According to HLE17, FeNi$_{6}$(10$\bar{1}$1) surface (R$\bar{3}$, no. 148) (4.1-Å-thick slab) has a work function of 4.72 eV. At the DFT-PBEsol level, V$_\text{Pd}$[0] in PdMoP$_{2}$ (P6$_{3}$/mmc, no. 194) (32-atom host supercell) shows a mean density of states in a window of roughly ±0.4 eV centred on E$_{F}$ of 0.375 states/eV per atom. At the rev-vdW-DF2 level, TaMoB(001) surface (Cmcm, no. 63) (6.3-Å-thick slab) (remark: doubtful: it includes the strain energy of another functional's geometry) shows a surface formation energy of 3.75 J m-2. At the DFT-r2SCAN level, Se$_\text{Te}$ (site 1 of 2) in Sc$_{4}$SbTe$_{3}$ (C2/m, no. 12) (1 out of 18) shows a mean density of states in a window of roughly ±0.4 eV centred on E$_{F}$ of 0.685 states/eV per atom. At the DFT-HSE06 level, Mg$_\text{Ag}$[0] (site 5 of 5) in Ba$_{2}$MgAg$_{7}$ (P$\bar{4}$m2, no. 115) (30-atom host supercell) shows a mean density of states in a window of roughly ±0.4 eV centred on E$_{F}$ of 0.380 states/eV per atom. According to DFT-HSE06, Zn$_{4}$SSe$_{3}$ (I$\bar{4}$2m, no. 121) has a theoretical width of the largest electronic gap close to E$_{F}$ of 2.622 eV and a theoretical energy of the lowest unoccupied state relative to the highest occupied state of 2.622 eV. At the DFT-HSE06 level, Ca$_{2}$Rh$_{2}$Zn (C2/c, no. 15) shows a theoretical bandgap of 0.00 eV. According to DFT-HSE06, Ir$_{4}$Rh(10$\bar{1}$1) surface (R$\bar{3}$m, no. 166) (9.3-Å-thick slab) (remark: doubtful: it includes the strain energy of another functional's geometry) has a surface formation energy of 3.18 J m-2. According to DD-RSH-CAM, Ag substituting for Al in ZnAl2O4 spinel (Fd-3m) (1 in 8) (remark: doubtful) has a theoretical width of the largest electronic gap close to E$_{F}$ of 4.126 eV. At the r2SCAN+rVV10 level, Hf$_\text{Bi}$ in monoclinic Ba$_{2}$BiSbO$_{6}$ (1 out of 4) shows an energy of substitution of -5.66 eV. At the DFT-r2SCAN level, Cu$_{3}$Ta$_{2}$O$_{8}$ (P$\bar{1}$, no. 2) (remark: not the ground state) shows a bulk modulus K of 126 GPa. According to r2SCAN+SOC, a neutral La interstitial in La2Pd6Sn (P-3) (27-atom cell) (remark: doubtful: the average over energy may be far from the value at the Fermi level itself, and can even change the other way) has a mean density of states in a window of roughly ±0.4 eV centred on E$_{F}$ of 0.481 states/eV per atom. According to HISS, LuPdAu$_{3}$ (Cm, no. 8) (remark: doubtful: it includes the strain energy of another functional's geometry) has a ΔE$_{mix}$ vs. I4/m LuPd$_{4}$ and I4/m LuAu$_{4}$ of -35.31 meV/atom. At the DFT-HSE06 level, a (10$\bar{1}$0)-cut slab of ScRuIn (ca. 11 Å thick, in the ordered crystal's own setting, outermost In sites occupied by Ge) shows a theoretical bandgap of 0.00 eV. According to PBEsol+D3(BJ), AuSn$_{2}$Sb(11$\bar{2}$0) surface (R3m, no. 160) (6.2-Å-thick slab) (remark: doubtful) has a mean density of states in a window of roughly ±0.2 eV centred on E$_{F}$ of 0.406 states/eV per atom. According to SOGGA, a neutral Co-on-Pd antisite in CoPdNi2 (Cm) (36-atom cell, from the pure elements) (remark: doubtful: it includes the strain energy of another functional's geometry) has a formation energy of 0.15 eV.